Within LAK + a wind-force scattering model, the Zr solute–vacancy exchange jump into a neighboring Mo site of Mo (Im$\bar{3}$m, No. 229) (jump vector (0.5, 0.5, 0.5) in fractional coordinates, jump length 2.73 Å) (remark: the same calculation in r2SCAN missed its lab check; its sign is often wrong in transition metals) is found to have an electron-wind coefficient K, the wind's effective charge times the resistivity (negative if pushed along the electron flow) (current along the jump) of 72 μΩ cm.
Within RPBE + a wind-force scattering model, the jump of one solute Re atom into a neighboring Rh vacancy in Rh (Fm-3m) (2.69 Å jump with fractional vector 0, 0.5, 0.5) (remark: the same calculation in r2SCAN missed its lab check; not relaxed in its magnetic state; its sign is often wrong in transition metals) is found to have an electron-wind coefficient K, the wind's effective charge times the resistivity (negative if pushed along the electron flow) (current along the jump) of 134 μΩ cm.